Calculated properties

Crystal; Space group; Case; measured; Functional; Remark; Energy of formation [eV per atom]
AgLaPt₂Al₂; P3̄m1; -; -; r²SCAN; -; -0.96
Nb2C; P-3m1; -; Nb2C (Co2N type): formation enthalpy -44.5 kcal/mol (298 K); DFT-LDA; doubtful: it includes the strain energy of another functional's geometry; -0.54
Sr2CaIn2Sb4; C2/m; -; -; HSE; doubtful: it includes the strain energy of another functional's geometry; -0.76
PtAuAg₂; P3̄m1; 3 + 3 superlattice; -; MACE-MPA-0 (machine-learned potential); -; -0.03
D019 Ti₃Sn; -; -; -; SevenNet-0 (machine-learned potential); -; -0.35
Ag₂AuIn; P3m1; -; -; PBEsol+D3(BJ); doubtful: it includes the strain energy of another functional's geometry; 0.02
YBiIn₂O₆; P6̄m2; 2 + 2 superlattice; -; MACE-MPA-0 (machine-learned potential); -; -2.11
HfNbSeSTe₂; P3m1; 2 + 2 superlattice; -; r2SCAN+rVV10; -; -1.03
Zr₃AlB; Pm3̄m; -; -; GGA-PBEsol; -; -0.37
Sr₂BiBr; R3̄m; -; -; r²SCAN; -; -1.64
La₂Co₂NiPt; Pmna; 2 + 2 superlattice; -; PET-OMat-S (machine-learned potential); -; -0.37
CuBSeS; I2₁2₁2₁; 1 + 1 superlattice; -; HSE; -; -0.34
Hf₄S₂Se₅Te; P3m1; -; -; r2SCAN+D3(BJ); -; -1.56
barium zincate; R3̄m; -; -; mBEEF; doubtful: it includes the strain energy of another functional's geometry; -2.19
Ba₂HgSn; P4/mmm; -; -; r²SCAN; -; -0.68
AgAuIn2; Pmc21; 1 + 1 superlattice; -; MS0; doubtful: it includes the strain energy of another functional's geometry; -0.17